Compound, Symmetry, Method, Remark, Mixing energy relative to HfZrO₄ and HfSnO₄ in the P4̄m2 structure [meV/atom]
Hf₂ZrSnO₈, I4̄2m, PBEsol, doubtful: the cell and its end members may not have kept one structure, -7.930